Ag<sub>8</sub>Sb (I4/mmm) by DFT-LDA (remark: doubtful: it includes the strain energy of another functional's geometry) => formation enthalpy 0.05 eV atom⁻¹
cadmium silicon phosphide chalcopyrite by DFT (PBEsol) => formation enthalpy -0.21 eV atom⁻¹; vs experiment: formation enthalpy = -108.8 kJ/mol
ordered PbS<sub>0.4</sub>Se<sub>0.2</sub>Te<sub>0.4</sub> (C2/m) by PET-OMAD-S (machine-learned potential) => formation enthalpy -0.45 eV atom⁻¹
MgCdZn4O6 (Cmmm) by r2SCAN meta-GGA => formation enthalpy -1.69 eV atom⁻¹
MnWFeB2 (Cmmm) by TM (remark: doubtful: it includes the strain energy of another functional's geometry) => formation enthalpy -0.42 eV atom⁻¹
PtPdNi<sub>2</sub>Si<sub>3</sub>Ge (Pm) by r2SCAN meta-GGA => formation enthalpy -0.49 eV atom⁻¹
CoNi<sub>2</sub>Ga<sub>3</sub> (P4/mmm) by r2SCAN meta-GGA => formation enthalpy -0.29 eV atom⁻¹
Y<sub>2</sub>Lu<sub>2</sub>As<sub>2</sub>SbBi (P2/m) by DFT (PBEsol) => formation enthalpy -1.23 eV atom⁻¹
Pt<sub>2</sub>Au<sub>3</sub> (R-3m) by DFT (PBEsol) => formation enthalpy 0.02 eV atom⁻¹
BaRhBiO6 (P312) by DFT-LDA (remark: doubtful: it includes the strain energy of another functional's geometry) => formation enthalpy -1.57 eV atom⁻¹
CdHg<sub>2</sub>Zn<sub>3</sub>Te<sub>6</sub> (P31m) by MACE-MPA-0 (machine-learned potential) => formation enthalpy -0.37 eV atom⁻¹
Ag<sub>3</sub>CuIn (Pnma) by DFT (PBEsol) => formation enthalpy 0.00 eV atom⁻¹
In4Se3S (Pm), sheet, 1 layer by r2SCAN+D3(BJ) => formation enthalpy -0.63 eV atom⁻¹
ordered Au<sub>4</sub>Si<sub>0.5</sub>Ge<sub>0.5</sub>O<sub>4</sub> (P-4) by r2SCAN+D3(BJ) (remark: doubtful: it includes the strain energy of another functional's geometry) => formation enthalpy -0.60 eV atom⁻¹
TaRuCu2 (I4/mmm) by DFT (PBEsol) => formation enthalpy -0.10 eV atom⁻¹
MgGa5 (C2/m) by MACE-MPA-0 (machine-learned potential) => formation enthalpy -0.06 eV atom⁻¹